formula, space group, system, theory, result
Li2BiCo3O8, R-3m, -, r²SCAN+U, free path beyond which half of the heat is carried at 300 K by the Boltzmann equation in r2SCAN+U 95.8 nm; mean lattice thermal conductivity with one isotope of each element at 300 K by the Boltzmann equation in r2SCAN+U 25.09 W/(m K)
RaBaNi2O6, P-6m2, temperature: 300, r²SCAN+U, free path beyond which half of the heat is carried at 300 K by the Boltzmann equation in r2SCAN+U 24.5 nm
AlWO4, C2/m, -, r²SCAN+U, free path beyond which half of the heat is carried at 300 K by the Boltzmann equation in r2SCAN+U 70.4 nm; mean lattice thermal conductivity with one isotope of each element at 300 K by the Boltzmann equation in r2SCAN+U 32.59 W/(m K)